Simulation summary

crystal; space group; case; theory; result
monoclinic molybdenum(IV) telluride; P21/m; -; LDA; density of states within about 0.4 eV of the Fermi level 0.374 states/eV per atom
eta-MgZn2; -; lithium at the magnesium position (LiMg), doped with 8.33% lithium; GGA-PBE; density of states within about 0.4 eV of the Fermi level 0.255 states/eV per atom
WReO6; P4/mmm; -; GGA-PBE; density of states within about 0.4 eV of the Fermi level 0.170 states/eV per atom
TaNbC2; P4/mmm; -; optB88-vdW; density of states within about 0.4 eV of the Fermi level 0.338 states/eV per atom
hexagonal C2GeTi3; P63/mmc; -; GGA-PBE; density of states within about 0.4 eV of the Fermi level 0.297 states/eV per atom
FePtNi6; P4/mmm; neutral Ni vacancy (next to 8 Ni and 4 Pt), 32-atom cell; LDA; "density of states within about 0.4 eV of the Fermi level 1.245 states/eV per atom; spin polarisation near the Fermi level -45.53 %; net spin moment of the cell 26.07 μB; largest spin moment on one atom 2.782 μB"
trigonal Co5Ir5Ru2; P3m1; platinum at the iridium position (PtIr) (site 1 of 5), doped with 6.67% platinum; GGA-PBEsol; "density of states within about 0.4 eV of the Fermi level 1.159 states/eV per atom; spin polarisation near the Fermi level -3.98 %; net spin moment of the cell 22.72 μB; largest spin moment on one atom 1.745 μB"
trigonal NbSe2Te2W; P3m1; neutral tungsten vacancy (VW), 24-atom host supercell; GGA-PBE; density of states within about 0.4 eV of the Fermi level 0.653 states/eV per atom